First-principles data

With r2SCAN+rVV10, we obtain for SiI4 on the bare p(2×2)-reconstructed Si(100) surface with buckled dimers (not dissociated, surface concentration 0.85E14 cm-2) (remark: this method missed its lab check; at best metastable, as a reacted form is lower in r2SCAN+rVV10) a binding energy to the surface (negative if bound) of -0.85 eV.